DFT results

* MgAu2Ga (space group P6_3/mmc): r2SCAN intensity reflection coefficient at 450 nm 57 %, intensity reflection coefficient at 550 nm 67 %, intensity reflection coefficient at 633 nm 65 %, intensity reflection coefficient at 650 nm 65 %
* GdPu2H8 (space group Immm): r2SCAN density of states at the Fermi level 0.30 per eV per atom
* TiPt3Al (space group C2/c): r2SCAN density of states at the Fermi level 0.37 per eV per atom
* NiPtZn (space group Cm): r2SCAN DOS at the Fermi level (SOC included) 0.49 per eV per atom, binding energy per atom relative to free atoms (SOC included) 4.07 eV atom⁻¹
* Nb2Co2InBi (space group I-42d): r²SCAN + SOC bandgap (r2SCAN, SOC included) 0.85 eV
* RbHgBeF6 (space group C2): r2SCAN volume per atom 16.2 Å^3/atom
* Cs2WSCl5 (space group I4mm): r²SCAN+U+rVV10 energy above hull (E_hull) 39 meV per atom, density ρ 4.14 g/cm^3
* Rb2Ca2UO6 (space group C2/m): r2SCAN theoretical energy band gap 2.57 eV
* YAlSi (space group Cmcm): r2SCAN incompressibility 94 GPa
* Cs2RbNdF6 (space group P2_1/c): r2SCAN n-type DOS effective mass 0.50 m_0, conduction band effective density of states N_c at 300 K 8.8e+18 cm^-3, energy separation to the next conduction band 1.20 eV, m_h* 9.6 m_0, DOS effective mass m*_DOS (holes) 29 m_0, valence-band effective DOS at 300 K 3.9e+21 cm^-3
* ScPtIn (space group P-62m): r2SCAN mean Bader atomic volume of scandium 11.3 Å^3, mean Bader atomic volume of platinum 26.8 Å^3, mean Bader atomic volume of indium 20.1 Å^3
* FrAgNpSe3 (space group Cmcm): r²SCAN+rVV10 shifted to the HSE06 gap zero-frequency electronic refractive index 2.51, high-frequency dielectric constant ε_∞ 6.31, refractive index n (λ = 589 nm) 3.15, long-wavelength Δn 0.325, Δn at 589 nm 1.258, E_onset (direct absorption, α = 1/μm) 2.02 eV
* MgNiIrGa (space group F-43m): r2SCAN incompressibility 168 GPa
* Ba4Cd3Tl (space group I4/mmm): r2SCAN real relative permittivity (n² − k²) at 633 nm -7.1, ε_2 at 633 nm 14
* Ba3AgAl (space group P2_1/m): r2SCAN second-order elastic constant C46 -0.5 GPa
* Ca5Ge2N6 (space group C2/m): r2SCAN Ge–N nearest-neighbor distance 1.84 Å, Ca–N nearest-neighbor distance 2.31 Å
* Li7N2At (space group R3m): r²SCAN + SOC hole-band spin splitting 0.00 meV, CB spin splitting 0.00 meV
* CoIr2 (space group Cmcm): r2SCAN largest sphere-integrated spin magnetisation 1.92 Bohr magnetons
* Sr4LaSe5 (space group I4/mmm): r²SCAN+rVV10 formation energy from the elements -2.34 eV atom⁻¹
* Ba2RhTaO6 (space group Fm-3m): r²SCAN shifted to the HSE06 gap zero-frequency electronic refractive index 2.26, high-frequency dielectric constant ε_∞ 5.11, refractive index n (λ = 589 nm) 2.33, Abbe number (ν_d) 24, E_onset (direct absorption, α = 1/μm) 3.43 eV, theoretical absorption onset relative to the band gap 0.38 eV
* BiPd6O8 (space group Fm-3m): r2SCAN second-order elastic constant C11 202 GPa, second-order elastic constant C12 131 GPa, second-order elastic constant C44 45.0 GPa
* Mg2Ag4Zn (space group Cmmm): r2SCAN unscreened Drude plasma frequency ħω_p 6.93 eV, minimum Drude plasma frequency over polarization directions 5.83 eV, lowest-energy plasmon 7.76 eV, LSPR quality factor −ε′/ε″ (λ = 633 nm) 2.2, solar absorptivity of the opaque material 18 %, luminous transmittance of a 10 nm thick film 36 %
* Sc2Ru3Sn (space group Cmmm): r2SCAN DOS at the Fermi level (SOC included) 0.59 per eV per atom
* MgHgS2 (space group Cm): r²SCAN shifted to the HSE06 gap theoretical absorption onset relative to the band gap 0.03 eV, E_onset (direct absorption, α = 10/μm) 3.06 eV, linear absorption coefficient (direct transitions, 589 nm) 1.6 per μm, maximum theoretical PV efficiency for a 0.5-micrometer-thick absorber (direct absorption only) 20.5 %